DFT results

FeMn2Sr3O9 in #156, neutral missing Mn atom (site 1 of 2), 45-atom cell / r2SCAN / mean radial displacement of the defect's first coordination shell (positive outward) 0.159 Å / largest host-atom relaxation distance 0.181 Å
Zr2PtPdCu2In2 in P-4m2, neutral In-on-Pd antisite, 32-atom cell / r2SCAN / mean radial displacement of the defect's first coordination shell (positive outward) 0.104 Å / largest host-atom relaxation distance 0.106 Å
Al2InAs2Sb in #156, neutral missing Sb atom (next to 4 In), 48-atom cell / r2SCAN / mean radial displacement of the defect's first coordination shell (positive outward) -0.560 Å / largest host-atom relaxation distance 0.968 Å
ZnNi4O5 in #12, neutral missing O atom (next to 4 Ni and 2 Zn), 30-atom cell / r2SCAN (remark: not the ground state) / mean radial displacement of the defect's first coordination shell (positive outward) -0.069 Å / largest host-atom relaxation distance 0.178 Å